{"compound": "clean GaAs(110) surface", "system": "surface As atom (bonded to 3 Ga, and to Ta of the adsorbate; 0.1 Å below the adsorbate-free surface's top heavy atom) beside intact adsorbed Ta(NMe2)5, θ = 0.74 nm⁻²", "method": "r²SCAN ΔSCF on r²SCAN+rVV10 geometries", "remark": "its lab check passed, but had no case like this", "core-level As 3d5/2 binding-energy shift (relative to the substrate's own line) [eV]": -0.30, "initial-state part of the As 3d5/2 shift (relative to the substrate's own line) [eV]": -0.45, "final-state (screening) part of the As 3d5/2 shift (relative to the substrate's own line) [eV]": 0.15}